Calculated properties

Formula, Symmetry, Case, Method, Remark, Result
amorphous In-Ga-Zn oxide (In:Ga:Zn = 3:2:1), -, "O atom (bonded to 3 In and 1 Ga; 2.75 Å from the defect) at an O vacancy holding two H (charge +2; as one H on metal and a hydroxyl; the missing O was bonded to 3 In and 1 Ga; nearest metals In at 2.1 Å, In at 2.2 Å, Ga at 2.4 Å, In at 2.4 Å and Ga at 3.7 Å)", LAK on r²SCAN geometries, such values missed their lab check; a learned potential made the glass, ¹⁷O quadrupole coupling constant (C_Q) -1.44 MHz
InGaZnO4, "P2/m, no. 10", "Hf-for-In substitution paired with a vacant Ga site, with its cations ordered, on the In site with 6 O neighbours at a mean 2.19 Å, net spin 3 μB at charge +3 and 2 μB at charge +2", DFT (r2SCAN), the same atoms are lower as another defect; the spin is unsure; one charge would lose its carrier to a band; such values missed their lab check, "E(q = +3, Req of q = +2) − E(q = +3, Req of q = +3) 0.58 eV"
MgO, -, "Re-for-Mg substitution, charge -1, no free-carrier scattering, 1e20 defects/cm³", PBEsol (partly with r²SCAN force constants) + T-matrix and Boltzmann transport, the same calculation in r2SCAN missed its lab check on dopants that give free carriers; the defect's scattering is probably a little low, drop in κ_lat at T = 300 K 40 %; added lattice thermal resistivity Δ(1/κL) at 300 K 12 m K/kW
alpha-quartz SiO2, "P3_221, no. 154", "C-for-Si substitution paired with a Zr-for-Si substitution, charge +1, spin 1/2, about C1 symmetry", PBEsol on HSE06 geometries, -, net spin magnetization summed over all C sites 0.00 electrons; net spin magnetization summed over all O sites 1.01 electrons; net spin magnetization summed over all Si sites -0.01 electrons; net spin magnetization summed over all Zr sites 0.00 electrons
alpha-BeO, -, Nb-for-Be substitution, DD-RSH-CAM, less sure for a partly filled d or f shell; the host's gap may be too wide, ε(2+/3+) − Ev 3.72 eV; Ec − ε(2+/3+) 7.95 eV; ε(+/2+) − Ev 4.91 eV; Ec − ε(+/2+) 6.75 eV; ε(0/+) − Ev 7.76 eV; Ec − ε(0/+) 3.90 eV
gas-phase abstraction Ru(C2H5)Cp(CO)2 + Br → Ru(CH3CH)Cp(CO)2 + HBr, -, -, r²SCAN-D4//ωB97X-D3(BJ), the same calculation in ωB97M-V missed its lab check on transition metals' reaction enthalpies, reaction enthalpy ΔHr (298 K) 17.4 kJ/mol
AlN, -, "B-for-Al substitution paired with a Ga-for-Al substitution, charge +1, spin 1/2, about C1 symmetry, nucleus: N with 3 Al at 1.88 to 1.90 Å, with the most spin", r²SCAN on HSE06 geometries, -, ¹⁴N NQCC 5.68 MHz; spin density integrated over the atom's Voronoi cell 0.787 electrons
amorphous indium gallium oxide with an atomic In:Ga ratio of 2:1, -, "O atom (neighbours In at 2.02 Å (which has 5 O), In at 2.05 Å (5 O), In at 2.19 Å (6 O); 2.14 Å from the defect) at an O vacancy (charge +2; the missing O was bonded to 4 In; nearest metals In at 2.3 Å, In at 2.3 Å, In at 2.5 Å, In at 2.7 Å and Ga at 3.8 Å)", LAK on r²SCAN geometries, such values missed their lab check; a learned potential made the glass, ¹⁷O quadrupole coupling constant (C_Q) 5.73 MHz; quadrupolar asymmetry parameter ηQ 0.52
dissociation of adsorbed N2H4 into 2 adsorbed NH2 on Ru(10-15) at an acac precoverage of 1.8 nm⁻², -, "1.69 nm² cell, acac: acetylacetonate", harmonic transition-state theory on rev-vdW-DF2, this method missed its lab check on clean surfaces' barriers, log10(kf/s⁻¹) at 200 °C 9.6; log10(kf/s⁻¹) at 300 °C 10.3; log10(kf/s⁻¹) at 400 °C 10.8; log10 of the reverse reaction rate per site in s⁻¹ at unit coverages and 300 °C -9.4
amorphous indium zinc oxide with an atomic In:Zn ratio of 1:3, -, "O atom (bonded to 1 In and 3 Zn; 2.52 Å from the defect) at interstitial H (charge -1; as H on metal; nearest metals Zn at 1.6 Å, Zn at 1.7 Å, In at 3.0 Å, Zn at 3.0 Å and In at 3.1 Å)", HSE06 on r²SCAN geometries, such values missed their lab check; a learned potential made the glass; the structure isn't a minimum in HSE06; usually not the lowest form at this charge, ¹⁷O quadrupole coupling constant (C_Q) -0.58 MHz
glassy SnO2, -, "one H2 molecule, at one cell's lowest site, centred 2.42 Å from the nearest atom of the undisturbed glass, closest contact H to O 2.08 Å", PBE0-D3(BJ) on r²SCAN+rVV10 geometries, "not checked against measurements; a learned potential made the glass; for the intact gas, which may also react with the glass", incorporation energy relative to the isolated gas species (negative if bound) 0.09 eV
amorphous 2:1:3 indium-gallium-zinc oxide, -, "In atom (bonded to 6 O; 2.50 Å from the defect) at interstitial H (charge -1; as a hydroxyl; nearest metals In at 2.5 Å, In at 2.5 Å, Zn at 2.9 Å, In at 2.9 Å and Zn at 3.0 Å)", LAK on r²SCAN geometries, "such values missed their lab check, which had only other elements; a learned potential made the glass; metals trap two of the electrons, and in HSE06 such forms are almost never as stable as charge +1; includes a lasting rearrangement of the glass", quadrupole coupling constant C_Q of ¹¹⁵In 153 MHz